Crystal  Symmetry  System  Theory  Result
Ti4N3O  Cmmm  -  DFT-PBEsol  density of states N(E) averaged over approximately EF ± 0.2 eV 0.393 states/eV per atom
orthorhombic Nb2Ti  Cmcm  (100) biaxial strain, ε∥ = +2%, ε⊥ = 0  DFT-r2SCAN  calculated energy gap 0.0 eV
rock-salt InN  -  ε_biax = -1.6% in the (001) plane  DFT-PBEsol  E_strained − E_unstrained 6.710 meV per atom; average in-plane stress (tensile positive) -5.383 GPa
YSc2ZnN  P4/mmm  -  DFT-r2SCAN  elastic stiffness c33 218.8 GPa; elastic stiffness c44 74.02 GPa; VRH Poisson's ratio 0.209; polycrystalline longitudinal elastic wave velocity vl 6.568 km/s; polycrystalline transverse sound velocity 3.982 km/s; elastic Debye temperature θD 495.6 K